First-principles data

TM gives Ra4AsP3H4 (No. 160) a directional harmonic mean hole mass ⟨1/m_h*⟩⁻¹ of 0.336 m_e and a formation energy referenced to the R3m phases of RaAsH and RaPH of 1.966 meV atom⁻¹.
HSE06 predicts that 4H-ZnS (P63mc) (+1.6% uniaxial strain along [0001], other dimensions held) has a calculated E_g of 3.3 eV. Experimentally, unstrained ZnS (4H, P63mc) has a band gap of 3.85 eV.
SCAN gives W3MoRu2 (No. 123) (in the Nb3MoRu2 lattice) a DOS within ~0.2 eV of E_F of 1.256 states/eV per atom.
HSE06 predicts that InBi (F-43m) has a DOS within ~0.2 eV of E_F of 0.022 states/eV per atom.
rVV10 predicts that AsP7S12 (No. 1) has a K_0 of 21 GPa.
revM11 predicts that wurtzite BeO (P63mc) has a calculated minimum vertical band gap of 15.72 eV. In experiments on it, the band gap is 10.6 eV.
vdW-DF2 predicts that InGa5N4As2 (No. 1) (remark: doubtful: it includes the strain energy of another functional's geometry) has a formation energy referenced to the Imm2 phases of In3N2As and Ga3N2As of 3.281 meV atom⁻¹.
r2SCAN gives GaAl3Sb3As (No. 25) (remark: doubtful) a m_e* of 0.17 m_e.
PBEsol predicts that SrCaIr4Ge4 (No. 65) has an average volume per atom of 18 Å³/atom.
BEEF-vdW predicts that NbRuCo2 (No. 123) has a Debye temperature from elastic constants of 492.0 K.
r2SCAN+SOC gives CaCd5 (No. 191) a DOS within ~0.2 eV of E_F of 0.355 states/eV per atom.
LDA gives WV (No. 221) an average volume per atom of 14 Å³/atom.
MS-PBEl gives barium selenide (No. 160) a calculated E_g of 2.5 eV. Experimentally, BaSe (NaCl structure, Fm-3m) has a band gap of 3.42 eV (2 K, indirect, X-Gamma).
LDA gives germanium telluride (No. 166) (remark: without LO-TO splitting) a highest Γ-point phonon frequency of 200 cm⁻¹. In experiments on GeTe (rhombohedral, R3m), the highest zone-centre phonon is 140 cm⁻¹ (A1 mode, Raman).
r2SCAN gives YAgSe2 (No. 164) a directional harmonic mean hole mass ⟨1/m_h*⟩⁻¹ of 0.349 m_e.
PET-MAD-S 1.6 (machine-learned potential) gives ScWN3 (No. 26) a K_0 of 170 GPa.